Formula	Space group	System	Functional	Average volume per atom [Å3/atom]
Mg1 O2 Zn1	R3m	ε<sub>biax</sub> = +1% in the (0001) plane	rigid-ion Morse (force field)	12